| compound | space group | case | functional | remark | highest-frequency Γ mode without LO–TO splitting [cm-1] |
|---|---|---|---|---|---|
| In2GaAl2Sb5 | R3m | P = 0.5 GPa | r2SCAN meta-GGA | without LO-TO splitting | 325 |
| Ba2AgAu4Sb3 | P-4m2 | - | r2SCAN meta-GGA | without LO-TO splitting | 157 |
| BaHgPH | P4/nmm | - | r2SCAN meta-GGA | without LO-TO splitting | 805 |
| BaCaIrAgN | Imma | (001)-plane biaxial strain: -0.5% | DFT (PBEsol) | without LO-TO splitting | 906 |